DFT results

- a-In–Ga–Zn–O with cation ratio In:Ga:Zn = 2:3:1, O atom (bonded to 2 In and 2 Ga; to 1 In and 2 Ga without the defect; 3.68 Å from the defect) at an O vacancy (charge +2; the missing O was bonded to 2 Ga and 1 Zn; nearest metals Ga at 2.0 Å, Zn at 2.1 Å, Zn at 2.7 Å, Ga at 3.2 Å and Ga at 3.2 Å): LAK on r²SCAN geometries (remark: such values missed their lab check; a learned potential made the glass; includes a lasting rearrangement of the glass) ¹⁷O quadrupole coupling constant (C_Q) -2.89 MHz
- a-In–Ga–Zn–O with cation ratio In:Ga:Zn = 1:4:1, O atom (bonded to 1 In, 1 Ga and 1 Zn; 2.72 Å from the defect) at an O vacancy holding one H (charge +1; as H on metal; the missing O was bonded to 1 In and 2 Ga; nearest metals Ga at 2.0 Å, In at 2.1 Å, Ga at 2.2 Å, Ga at 3.1 Å and In at 3.6 Å): r2SCAN (remark: such values missed their lab check; a learned potential made the glass) ¹⁷O quadrupole coupling constant (C_Q) 5.82 MHz, electric field gradient asymmetry parameter 0.34